With DFT (LDA), we obtain for NbPbO3 in No. 221 (remark: without LO-TO splitting) a highest Γ-point phonon frequency of 592 cm^-1.
Calculations on Ni2W in No. 71 ((001)-plane biaxial strain: +1%) with DFT-HSE06 yield a calculated energy gap of 0.00 eV.
Calculations on Pb2SeTe in R-3m (+3% biaxial strain in the (0001) plane, other dimensions held) with GFN1-xTB (tight binding) (remark: without LO-TO splitting) yield a highest Γ-point phonon frequency of 173 cm^-1.
With DFT-HSE06, we obtain for Zn2HgMg2S5 in No. 160 an average volume per atom of 22.2 Å³ per atom.
With DFT-HSE06, we obtain for AlB2N3 in No. 119 (at 3 GPa) a calculated energy gap of 4.66 eV.
In experiments on BP (zincblende, F-43m), the band gap is 2.1 eV (300 K). With DFT-r2SCAN, we obtain for wurtzite BP in No. 186 a calculated energy gap of 1.19 eV.
With DFT-PBEsol, we obtain for Au4Si in No. 121 (-3% uniaxial deformation along [110]) a minimum optical phonon frequency ω_min at the Γ point (imaginary modes negative) of 29.95 cm^-1.
Calculations on Al6P5As in P-4m2 (+1.6% uniaxial strain along [001], other dimensions held) with DFT-HSE06 yield a calculated energy gap of 2.11 eV.